Task: estimate the HSE06 result for a (101̄0) thin film of Sn₃NiPt₂La₃ (about 13 Å thick (on the ordered crystal's own axes), with Lu for the outermost La).
Answer: density of states within about 0.2 eV of the Fermi energy 0.402 states/eV per atom

Task: estimate the r²SCAN result for the (010) face of Cu₄Au (Immm, #71) (3.5 Å film) (remark: doubtful).
Answer: density of states within about 0.2 eV of the Fermi energy 0.315 states/eV per atom

Q: What does optB88-vdW give for the (010) face of Al₃Ag (Pmmn, #59) (8.0 Å film) (remark: doubtful)?
A: The density of states within about 0.2 eV of the Fermi energy is 0.340 states/eV per atom.

Q: What does HSE06 give for the (110) face of Al₅Co₄Fe (P4/mmm, #123) (4.0 Å film)?
A: The density of states within about 0.2 eV of the Fermi energy is 0.248 states/eV per atom, the degree of spin polarisation around E_F is 2.29 % and the largest on-site spin moment is 2.903 Bohr magnetons.